At the PBE0-D3(BJ)//ωB97X-D3(BJ) level, the gas-phase dissociative electron attachment e⁻ + InH(OEt) → InH⁻ + OEt (remark: not checked against measurements; a structure keeps a stray imaginary mode) shows a thermodynamic threshold energy at 0 K of 1.35 eV.
At the harmonic transition-state theory on RPBE//rev-vdW-DF2 level, the reaction Mo(CO)(NO)* → Mo(NO)* + CO* on Mo(110) shows a base-10 logarithm of the forward reaction rate constant in s⁻¹ at 200 °C of 0.4, a base-10 logarithm of the forward reaction rate constant in s⁻¹ at 300 °C of 2.6 and a base-10 logarithm of the forward reaction rate constant in s⁻¹ at 400 °C of 4.1.
According to scalar-relativistic r2SCAN, an isolated neutral Cr–Te atom pair (lowest electronic state found, spin-unrestricted) has an excess of α over β electrons at an interatomic distance of 1.5 Å of 6, an excess of α over β electrons at an interatomic distance of 1.6 Å of 4 and an excess of α over β electrons at an interatomic distance of 1.8 Å of 4.
At the PBE0-D3(BJ)//ωB97X-D3(BJ) level, the gas-phase dissociative ionization e⁻ + Ir(acac)(CO)2 → Ir(acac)(CO)⁺ + CO + 2 e⁻ (acac: acetylacetonato) (remark: not checked against measurements) shows a thermodynamic threshold energy at 0 K of 10.53 eV.
According to detailed balance with unit sticking on optB88-vdW//rev-vdW-DF2, AlHCl$_2$ adsorbed on the Al/Co-terminated CoAl(110) surface (remark: the same calculation in rev-vdW-DF2 missed its lab check on binding energies) has a log10 of the desorption rate constant in s⁻¹ at 200 °C of -11.2, a log10 of the desorption rate constant in s⁻¹ at 300 °C of -6.5 and a log10 of the desorption rate constant in s⁻¹ at 400 °C of -3.1.
At the rev-vdW-DF2 level, CH$_3$C(CH$_2$)CH$_3$ adsorbed on the N termination of epsilon-TaN(10$\bar{1}$1) (remark: this method missed its lab check) shows an adsorption energy E$_{ads}$ (negative = bound) of -1.93 eV and a formation energy ΔE$_f$ with respect to gaseous CH$_4$ and H$_2$ of 1.37 eV.
At the rev-vdW-DF2 level, SiH3N(CH3)2 adsorbed on Co/Si-terminated CoSi(100) precovered with 1.3 iPr-amd per nm² (1.56 nm² cell, iPr-amd: N,N'-diisopropylacetamidinate) (remark: this method missed its lab check on clean surfaces; it may split as it lands; an adsorbed state may be short-lived; the clean surface's cell may differ in width) shows an adsorption energy penalty vs. the clean surface (positive = weaker binding) of 0.84 eV.
At the r2SCAN-D4//ωB97X-D3(BJ) level, ICl$_3$ → ICl$_2$ + Cl (gas phase) (remark: not checked against measurements) shows a D_0 of 1.60 eV.
According to HSE06 on r2SCAN+rVV10 geometries, antipolar Pbca Hf$_{0.5}$Zr$_{0.5}$O$_2$ co-doped with 6.25% Al and 3.12% Si on the cation sublattice and charge-compensated by 1.56% vacancies on the O sublattice (stress-free, one quasi-random Zr15Hf14Al2SiO63 cell) (remark: not checked against measurements; the polar phase is strongly distorted) has a ΔE relative to the polar Pca2_1 phase of 17.4 meV per formula unit.
According to r2SCAN+rVV10, the reaction HfCp(NMe2)3 → C11H22HfN3* + H* (by C-H scission; HfCp(NMe2)3 = (cyclopentadienyl)tris(dimethylamido)hafnium) at a full inhibitor layer of thiophene (bound by thiophene → C4H4S*; 2.5 per nm²), less one molecule per cell, on bare Ru(0001) (1.57 nm² cell) has a q$_B$(reacting Ru, TS) from Bader charge analysis of 0.02 e, a q$_B$(reacting C, TS) from Bader charge analysis of 0.51 e and a q$_B$(reacting H, TS) from Bader charge analysis of -0.17 e.
At the PBE0-D3(BJ) level, the gas-phase reaction TaCl4Br → TaCl4 + Br shows an interatomic distance from tantalum to the bromine atom of the leaving ligand in the reactant of 2.416 Å, an overall Wiberg-Mayer bond order between the leaving ligand and the rest of the complex of 1.11, a relaxed force constant (1/compliance constant) of the scissile bond of 201 N/m, a sum of Bader atomic charges over the leaving ligand in the reactant of -0.45 e and an electronic dissociation energy to unrelaxed fragments of 391 kJ mol⁻¹.
According to DD-r2SCAN, a N monovacancy in AlN (net spin 0 μB at charge -1 and 1 μB at charge -2) (remark: the spin is unsure; a lower electronic state was found; the carrier changes its orbital on the way; a real capture probably passes through an excited state; from an extrapolated curve; such barriers missed their lab check, and real ones can be far lower) has a classical barrier for electron capture at charge state -1 (configuration-coordinate diagram) of 0.05 eV.
According to rev-vdW-DF2//r2SCAN+rVV10, the reaction N-H* + SiMe3(OMe) → N-SiMe3* + MeOH (SiMe3(OMe) = methoxytrimethylsilane) on amorphous Si$_3$N$_4$ with surface densities of 4.3 NH$_2$ and 4.3 NH per nm² (1.16 nm² cell) (remark: not checked against measurements; its edge-sharing tetrahedra may be unusually reactive; one patch of a glass that a learned potential made; the slab has a lower form) has a ΔE, separated reactants → adsorbed products of -0.13 eV, a reaction energy from the separated reactants to the separated products of 0.22 eV and a reaction energy for desorption of the gaseous product of 0.36 eV.
At the HSE06 on r2SCAN geometries level, heavily lutetium-doped β-Ga$_2$O$_3$ (C2/m) with dopants occupying 8.33% of the gallium sites (3.2×10²¹ atoms/cm³) (periodic array of neutral dopants, site beside 6 O, at the undoped r2SCAN lattice, no spin-orbit coupling) (remark: not checked against measurements) shows a free carriers per dopant in the host bands of 0.00, a calculated band gap of the pristine host of 4.151 eV and a calculated occupied–unoccupied gap of the doped cell on the sampled k-grid of 4.445 eV.
At the harmonic transition-state theory on optB88-vdW//rev-vdW-DF2 level, the cleavage of adsorbed CH$_2$C into CH$_2$* and C* at the PtSi(011) surface terminated by Si atoms (Miller indices for b < a < c) (remark: the same calculation in rev-vdW-DF2 missed its lab check on barriers) shows a log10(k$_{rev}$/s⁻¹) at 300 °C, per site at unit coverages of 3.8.
According to PBE0-D3(BJ)//ωB97X-D3(BJ), the gas-phase dissociative ionization e⁻ + Se(NH2) → Se⁺ + NH2 + 2 e⁻ (remark: not checked against measurements) has a thermodynamic threshold energy at 0 K of 12.52 eV.
At the r²SCAN level, Ta in Im$\bar{3}$m, #229 (under a constant hydrostatic tension of 2 GPa, in shear on (112) along [-1-11], other stresses relaxed, stress and strain counted from the hydrostatic state) (remark: past the first instability in r2SCAN) shows a frequency of the softest non-translational phonon mode in a small supercell under 17.5% shear strain (negative values denote imaginary modes) of -0.74 THz.
At the HSE06 level, an In–C defect pair (In$_\text{Si}$–C$_\text{i}$) in Si (charge 0, spin 1/2, about Cs symmetry, nucleus: Si with 1 C at 1.83 Å, 3 Si at 2.33 to 2.48 Å and 1 In at 2.74 Å, 1.83 Å from the atom with the most spin) (remark: sensitive to the k-mesh; rough, as it's sensitive to the k-mesh; the isotropic part lacks core polarization) shows an isotropic part of the ²⁹Si hyperfine tensor of 38.9 MHz and an axial component b of the ²⁹Si hyperfine tensor (A∥ = a + 2b) of -1.25 MHz.
At the B2GP-PLYP-D3(BJ)//ωB97X-D3(BJ) level, the gas-phase dissociative ionization e⁻ + SnCl2(NHMe2) → SnCl(NHMe2) + Cl⁺ + 2 e⁻ (remark: not checked against measurements) shows a thermodynamic threshold energy at 0 K of 17.04 eV.
According to r2SCAN+rVV10, the reaction butanal → C4H7O* + H* (by C-H scission) on clean platinum (111) surface (1.07 nm² cell) (remark: not checked against measurements; its electronic state is in doubt) has a ΔE, separated reactants → adsorbed products of -1.82 eV.
At the PBE0-D3(BJ) level, the gas-phase reaction [CdF2]2 → 2 CdF2 (remark: not checked against measurements) shows a dissociation enthalpy (T = 298 K) of 127.2 kJ mol⁻¹ and a reaction entropy ΔS$_r$ (298 K, 1 bar) of 130 J/(mol K).
At the r2SCAN+rVV10 level, one CO molecule in hydrogenated amorphous carbon (a-C:H) with 36% H (modelled as C96H54) (at one cell's bottleneck, centred 1.75 Å from the nearest atom of the undisturbed glass, closest contact O to H 1.78 Å) (remark: not checked against measurements; the glass is a bond-switching model; for the intact gas, which may also react with the glass) shows an E$_a$ for permeation (highest transition state on the easiest route through the glass vs. the free gas) of 1.89 eV, an energy barrier for diffusion along the easiest path through the glass (highest point minus lowest-energy site) of 2.22 eV and a ΔE$_{ZPE}$ for the barrier to permeation of 0.07 eV.
At the DD-r2SCAN level, substitutional Ca on the Hf site in monoclinic HfO$_2$ (net spin 0 μB at charge 0 and 1 μB at charge -1, in a metastable form at charge -1) (remark: one charge is never the lowest (negative U); one vibration describes it poorly; the host also self-traps holes; from an extrapolated curve; such barriers missed their lab check, and real ones can be far lower) shows a classical hole trapping barrier from configuration-coordinate potential energy curves, defect charge -1 before capture of 0.70 eV and a Marcus barrier for hole capture in charge state -1 of 0.24 eV.
At the HSE06 on r2SCAN geometries level, a Ga atom (bonded to 4 O; 3.75 Å from the defect) at interstitial H (charge +1; as a hydroxyl; nearest metals Zn at 2.4 Å, In at 2.7 Å, In at 2.9 Å, Zn at 2.9 Å and In at 2.9 Å) in amorphous InGaZnO4 (remark: such values missed their lab check; a learned potential made the glass; includes a lasting rearrangement of the glass; the sign means little, as η is near 1) shows a C_Q(⁷¹Ga) of 12.1 MHz.